- Nb4AsP3 [Pmm2]: DFT (PBEsol) density of states within about 0.2 eV of the Fermi level 0.144 states/eV per atom
- NiAgCo2 [P4/mmm]: DFT-LDA density of states within about 0.2 eV of the Fermi level 1.533 states/eV per atom, spin polarisation near the Fermi level -80.06 %, largest spin moment on one atom 1.732 μB